Calculated properties

With r²SCAN, we obtain for LiGe [I4_1/amd, tetragonal] an optical absorption per unit volume of a small spherical particle in water between 400 and 700 nm of 12 μm²/μm³ and an optical absorption per unit volume of a small spherical particle in water between 700 and 1350 nm of 5.6 μm²/μm³.

Calculations on Ti5Sn3B [P6_3/mcm, hexagonal] with r²SCAN yield an optical absorption per unit volume of a small spherical particle in water between 400 and 700 nm of 15 μm²/μm³ and an optical absorption per unit volume of a small spherical particle in water between 700 and 1350 nm of 4.8 μm²/μm³.

With r²SCAN, we obtain for La2AgO4 [I4/mmm] an optical absorption per unit volume of a small spherical particle in water between 400 and 700 nm of 4.2 μm²/μm³ and an optical absorption per unit volume of a small spherical particle in water between 700 and 1350 nm of 27 μm²/μm³.

Calculations on FeRhPtZn [F-43m, cubic] with r²SCAN yield an optical absorption per unit volume of a small spherical particle in water between 400 and 700 nm of 10 μm²/μm³ and an optical absorption per unit volume of a small spherical particle in water between 700 and 1350 nm of 4.9 μm²/μm³.

Calculations on CaCuIn [Pnma] with r²SCAN yield an optical absorption per unit volume of a small spherical particle in water between 400 and 700 nm of 19 μm²/μm³ and an optical absorption per unit volume of a small spherical particle in water between 700 and 1350 nm of 4.8 μm²/μm³.

Calculations on Zr5P2S4 [R-3m, rhombohedral] with r2SCAN+rVV10 yield an optical absorption per unit volume of a small spherical particle in water between 400 and 700 nm of 23 μm²/μm³ and an optical absorption per unit volume of a small spherical particle in water between 700 and 1350 nm of 4.4 μm²/μm³.

Calculations on TaNi9Sn2 [P4/mmm] with r²SCAN yield an optical absorption per unit volume of a small spherical particle in water between 400 and 700 nm of 14 μm²/μm³ and an optical absorption per unit volume of a small spherical particle in water between 700 and 1350 nm of 2.9 μm²/μm³.

With r²SCAN, we obtain for La4Co3Al16 [P4/mmm, tetragonal] an optical absorption per unit volume of a small spherical particle in water between 400 and 700 nm of 10 μm²/μm³ and an optical absorption per unit volume of a small spherical particle in water between 700 and 1350 nm of 4.1 μm²/μm³.

Calculations on Ca2Cu4Ga5 [Immm, orthorhombic] with r²SCAN yield an optical absorption per unit volume of a small spherical particle in water between 400 and 700 nm of 18 μm²/μm³ and an optical absorption per unit volume of a small spherical particle in water between 700 and 1350 nm of 4.7 μm²/μm³.

Calculations on Er2NiSn6 [Cmmm, orthorhombic] with r²SCAN yield an optical absorption per unit volume of a small spherical particle in water between 400 and 700 nm of 13 μm²/μm³ and an optical absorption per unit volume of a small spherical particle in water between 700 and 1350 nm of 4.2 μm²/μm³.

Calculations on NiPd2B [Pmma, orthorhombic] with r²SCAN yield an optical absorption per unit volume of a small spherical particle in water between 400 and 700 nm of 17 μm²/μm³ and an optical absorption per unit volume of a small spherical particle in water between 700 and 1350 nm of 4.3 μm²/μm³.

Calculations on Ir3Ga4 [R-3m] with r²SCAN yield an optical absorption per unit volume of a small spherical particle in water between 400 and 700 nm of 19 μm²/μm³ and an optical absorption per unit volume of a small spherical particle in water between 700 and 1350 nm of 6.5 μm²/μm³.